DFT results

Task: estimate the r2SCAN result for Ag3PSe4 (space group Pmn21) ((001) in-plane biaxial strain of +3%, no out-of-plane cell relaxation).
Answer: electron effective mass 0.17 m0

Q: What does HSE06 give for LiNbO3-type ZnGeO3 (space group R3c) (under an applied pressure of 1.5 GPa)?
A: The electron effective mass is 0.27 m0.

Task: estimate the mBJ result for the copper cadmium gallium telluride CuCd2GaTe4 (space group Pmn21).
Answer: electron effective mass 0.14 m0

Q: What does HSE06+D3 give for C10H12P2O4 (space group P-1)?
A: The electron effective mass is 1.47 m0.

Q: What does r2SCAN give for BaSi7P10 (space group P1) (+1.6% biaxial strain in the (001) plane) (remark: doubtful)?
A: The electron effective mass is 0.37 m0.

Q: What does LDA give for Tl2SeCl4Br2 (space group I4/mmm)?
A: The electron effective mass is 0.55 m0.

Task: estimate the vdW-DF3-opt2 result for CaPbZn2O2S2 (space group P3m1).
Answer: electron effective mass 0.28 m0

Task: estimate the SOGGA result for the lead mercury magnesium telluride PbHg2MgTe4 (space group R3m) (remark: doubtful: the gap is so narrow that the bands may be inverted).
Answer: electron effective mass 0.07 m0

Task: estimate the revTPSS result for the zirconium oxide ZrO2 (space group Pnma).
Answer: electron effective mass 0.76 m0

Task: estimate the LDA result for the tin arsenide Sn3As4 (space group P-43m) (under an applied pressure of 2 GPa).
Answer: electron effective mass 0.24 m0

Task: estimate the PBEsol result for SbGa3Se4Te2 (space group Cm) (+1.6% [100] uniaxial strain, lateral dimensions fixed).
Answer: electron effective mass 0.47 m0

As measured, unstrained SiC (15R, R3m) has an electron mass of 1 m_e.
Task: estimate the GFN1-xTB (tight binding) result for 15R-SiC (space group R3m) ([1-100] axis strained uniaxially by +1.6%).
Answer: electron effective mass 0.56 m0

Q: What does r2SCAN give for Cu3AgHf2S4Se2 (space group P1)?
A: The electron effective mass is 1.09 m0.

Q: What does PBEsol give for the barium strontium iron oxide Ba3SrFe2O9 (space group P-3m1) (remark: doubtful)?
A: The electron effective mass is 2.59 m0.

Task: estimate the r2SCAN+D4 result for C6H8N2 (space group P21/c).
Answer: electron effective mass 2.11 m0

Task: estimate the mTASK result for Cu3AgAl4O8 (space group R-3m).
Answer: electron effective mass 0.68 m0